Calculated properties

LiSbO2 (space group P2_1/m, no. 11) / vdW-DF2 / volume: 16 Å³/atom
CoIrCu4In6 (space group C2/m) / r²SCAN (remark: doubtful: the cell and its end members may not have kept one structure) / energy of mixing from CoCu2In3 and IrCu2In3 in the P-3m1 structure: 0.552 meV/atom